DFT results

compound  system  method  remark  result
Ga vacancy with 3 added H near the amorphous HfO2/amorphous InGa3Zn2O8 interface  3.0 Å from interface 1 on the amorphous InGa3Zn2O8 side  HSE06  one site in one model; the defect moves or rebonds away from this site; includes a wider rearrangement of the stack; an unsure charge correction; not checked against measurements  Eb relative to 3 free H atoms (positive if bound), at fixed charge q = +2 13.00 eV
an In vacancy with added 3 H near the interface of amorphous Al2O3 on amorphous In3GaZn2O8  2.3 Å into the amorphous In3GaZn2O8 from interface 1  HISS  one site in one model; not checked against measurements  Eb relative to 3 free H atoms (positive if bound), at fixed charge q = 0 13.73 eV
a Ga vacancy with added 3 H near the interface of amorphous Al2O3 on amorphous InGa3Zn2O8  2.2 Å into the amorphous InGa3Zn2O8 from interface 1  r2SCAN  one site in one model; includes a wider rearrangement of the stack; not checked against measurements  Eb relative to 3 free H atoms (positive if bound), at fixed charge q = +1 12.78 eV; Eb relative to 3 free H atoms (positive if bound), at fixed charge q = 0 13.52 eV; total energy gain from adding 3 free H atoms, with the Fermi level at the top of the valence band of amorphous InGa3Zn2O8 13.60 eV
Ga vacancy with 3 added H near the amorphous Al2O3/amorphous InGaZnO4 interface  0.4 Å from interface 1 on the amorphous InGaZnO4 side  r2SCAN  one site in one model; the defect moves or rebonds away from this site; includes a wider rearrangement of the stack; not checked against measurements  Eb relative to 3 free H atoms (positive if bound), at fixed charge q = +3 13.13 eV
Si vacancy with added 3 H near the interface of SiO2 on Si(001) (model 3)  in the silicon, 3.4 Å away from interface 1  r2SCAN  one site in one model; includes a wider rearrangement of the stack; not checked against measurements  Eb relative to 3 free H atoms (positive if bound), at fixed charge q = -1 8.93 eV; binding energy (positive if bound) relative to 3 free H atoms (Fermi level at the CBM of Si) 8.93 eV
Si vacancy with added 3 H near the interface of HfO2/SiO2 on Si0.75Ge0.25(001) strained to Si  3.1 Å from interface 1 into the Si0.75Ge0.25, whose upper (001) face abuts SiO2  HISS  one site in one model; the defect moves or rebonds away from this site; an unsure charge correction; not checked against measurements  binding energy (positive if bound) relative to 3 free H atoms (Fermi level at the VBM of Si0.75Ge0.25) 8.77 eV; binding energy (positive if bound) relative to 3 free H atoms (Fermi level at mid-gap of Si0.75Ge0.25) 6.35 eV; binding energy (positive if bound) relative to 3 free H atoms (Fermi level at the CBM of Si0.75Ge0.25) 4.20 eV
Ga vacancy with added 3 H near the interface of amorphous SiO2 on amorphous InGaZnO4 (model 2)  2.4 Å from interface 1 on the amorphous InGaZnO4 side  HISS  one site in one model; the defect moves or rebonds away from this site; includes a wider rearrangement of the stack; not checked against measurements  Eb relative to 3 free H atoms (positive if bound), at fixed charge q = 0 13.51 eV; E_bind(3 H) referenced to free atoms, positive for binding, at EF = EC of a-InGaZnO4 9.89 eV